DFT results

[HSE06, with r²SCAN's spin-orbit correction] ordered PtSe0.5S0.5 (space group P-4m2): calculated cell absorber E_g = 1.35 eV